First-principles data

## Cd4Zn3S7 (space group R3m)
GGA-PBEsol results
remark: doubtful
mean high-frequency relative permittivity: 6.335
isotropic average of the lattice thermal conductivity tensor at 300 K: 6.674 W/m-K
phonon thermal conductivity κ_ph in the plane normal to c at 300 K: 7.181 W/m-K
c-axis component of the lattice thermal conductivity tensor at 300 K: 5.660 W/m-K
directionally averaged lattice thermal conductivity at 300 K without isotope scattering: 6.894 W/m-K
directionally averaged long-wavelength refractive index: 2.517

## BaMgAu2Zn intermetallic (space group I-4m2, No. 119)
r²SCAN results
mean atomic volume: 23.9 Å³ per atom

## β-MoGe2, +1.6% uniaxial strain along [001], other dimensions held
OFR2 results
calculated band gap: 0.00 eV
measured: unstrained MoGe2 (phase not stated): band gap = 0 eV (metallic, no gap)

## Nb6IrAl (space group Pm-3), on the lattice of W6IrAl
MS-B86bl results
near-Fermi-level density of states (DOS, window half-width ≈ 0.2 eV): 0.833 states/eV per atom

## Ba2Y2Ag2S2TeSe3 (space group Cm)
GGA-PBEsol results
ε(0): 16.7

## Ga2AlB2As5 (space group R3m, No. 160)
GGA-PBEsol results
elastic stiffness c44: 45.85 GPa
ν_H: 0.241
theoretical Vickers hardness (H_v, empirical model): 8.161 GPa
polycrystalline longitudinal sound velocity: 5.660 km s⁻¹
speed of sound (shear waves, polycrystal): 3.307 km s⁻¹
elastic Debye temperature θ_D: 409.9 K

## zirconium vanadium boride ZrV2B6 (space group P6/mmm, No. 191)
r²SCAN results
near-Fermi-level density of states (DOS, window half-width ≈ 0.2 eV): 0.376 states/eV per atom

## MoSi2-type Au2Al (space group I4/mmm), +2% biaxial strain in the (110) plane
r2SCAN+SOC results
mean atomic volume: 16.5 Å³ per atom

## GaAl2N2P (space group Cm, No. 8), +1.2% biaxial strain in the (100) plane
r²SCAN results
maximum distance from Ga to its first-shell neighbors: 2.040 Å
out-of-plane strain normal to (100): -0.608 %

## CaAuAs (space group P-6m2), +4.5% uniaxial strain along [1-100], other dimensions held
GGA-PBEsol results
near-Fermi-level density of states (DOS, window half-width ≈ 0.2 eV): 0.290 states/eV per atom
average Fermi velocity: 4.150 10⁵ m/s
E_strained − E_unstrained: 19.37 meV per atom
uniaxial stress (tension positive): 5.828 GPa

## In7As2P5 (space group R3m, No. 160)
HSE results
calculated direct band gap: 0.941 eV

## LiCa4P3N6 (space group Im-3m), on the lattice of LiCa4B3N6
SevenNet-0 (machine-learned potential) results
remark: without LO-TO splitting
highest-frequency Γ mode without LO–TO splitting: 1163 cm⁻¹

## nickel copper silicide Ni2CuSi (space group I4/mmm, No. 139)
r²SCAN results
ρλ perpendicular to the c-axis: 9.618 10⁻¹⁶ Ω m²
out-of-plane (c-axis) ρλ product: 5.554 10⁻¹⁶ Ω m²

## Bi2STeCl2 (space group P3m1, No. 156), -1% uniaxial strain along [0001]
r2SCAN+D3(BJ) results
remark: without LO-TO splitting
highest-frequency Γ mode without LO–TO splitting: 249 cm⁻¹

## Bi3SbO2S4 (space group Cm, No. 8)
evGW@r2SCAN results
calculated direct band gap: 2.269 eV

## Li2InCl3 (space group Immm)
PET-MAD-S 1.6 (machine-learned potential) results
mean atomic volume: 22.4 Å³ per atom